| crystal | space group | case | theory | remark | result |
|---|---|---|---|---|---|
| cubic NaPF<sub>6</sub> | Fm-3m | (001) surface plane, 3.9 Å slab | PBE0@PBE | - | computed E<sub>gap</sub> 10.1 eV |
| zincblende GaSb | F-43m | Zn<sub>Ga</sub> defect, 1 out of 16 | PBE+D3(BJ) | doubtful: it includes the strain energy of another functional's geometry | ΔE<sub>sub</sub> 0.4 eV |
| tetragonal In<sub>2</sub>AlGaSb<sub>4</sub> | I-42m | Mg<sub>Ga</sub> defect, 1 out of 4 | PBEsol | - | a-axis lattice constant 6.331 Å; unit-cell parameter c 12.75 Å; average bond length at the dopant site (4 nearest neighbors) 2.765 Å; change in average atomic volume 0.853 % |
| rutile-type RhO<sub>2</sub> | - | O<sub>i</sub> (q = 0) defect, supercell size: 24 atoms, chemical potential limit: O-rich | SevenNet-0 (machine-learned potential) | - | E<sub>f</sub> 1.9 eV |
| FeSi-type RhSn | - | (001) surface plane, 10.3 Å slab | r2SCAN | - | work function φ 4.4 eV |
| monoclinic Ti<sub>3</sub>Ta<sub>2</sub>NbC<sub>6</sub> | C2/m | (100) surface plane, 4.7 Å slab | PET-OMat-S (machine-learned potential) | - | specific surface energy 3.4 J m⁻² |
| hexagonal YLuCl<sub>6</sub> | P-6 | V<sub>Cl</sub> (q = 0) defect (next to 8 Cl, 2 Lu and 1 Y), 24-atom simulation cell | PBE | - | net magnetic moment of the simulation cell (spin only) 1 Bohr magnetons; maximum spin magnetic moment on a single atom 0.350 Bohr magnetons |
| Fe3NiSi2 | Amm2 | (010) surface, 7.8 Å film | PBEsol | - | average DOS within approximately ±0.2 eV of the Fermi level 0.727 states/eV per atom; degree of spin polarisation around E<sub>F</sub> -12.60 %; maximum spin magnetic moment on a single atom 2.089 Bohr magnetons |